First-principles data

* PdSrP6 [C2/m, monoclinic]: r2SCAN ΔHf -0.47 eV per atom
* magnesium hexafluorotitanate [P-31c, trigonal]: PBEsol ΔHf -3.48 eV per atom
* GaNiY2 [P4/mmm, tetragonal]: RPA@r2SCAN ΔHf -0.55 eV per atom
* AlBPSb [Pm, monoclinic]: HSE06 (remark: doubtful: it includes the strain energy of another functional's geometry) ΔHf -0.02 eV per atom
* FeCu2Ga [P4/mmm]: LDA ΔHf -0.07 eV per atom
* RhAgF6 [R-3]: r2SCAN ΔHf -1.59 eV per atom
* antiperovskite Co3FeN: PBEsol ΔHf -0.07 eV per atom
* MgCuSe2 [Cmc21, orthorhombic]: PET-OMat-S (machine-learned potential) ΔHf -0.54 eV per atom
* BiHgAsSe [R3m, rhombohedral]: HSE06 (remark: doubtful: it includes the strain energy of another functional's geometry) ΔHf -0.05 eV per atom
* neptunium tetrachloride [I41/amd, tetragonal]: r2SCAN ΔHf -2.10 eV per atom [expt.: formation enthalpy -992 kJ/mol (tetragonal, 298 K)]
* BiSnNiSb [Pm, monoclinic]: MACE-MPA-0 (machine-learned potential) ΔHf 0.15 eV per atom
* AgCu2Au [I-4m2, tetragonal]: PET-MAD-S 1.6 (machine-learned potential) ΔHf 0.03 eV per atom